{"formula": "SnPtO4", "sg": "Cmmm", "case": "-1.5% biaxial strain in the (100) plane", "xc": "rev-vdW-DF2", "calculated band-gap energy [eV]": 0.00}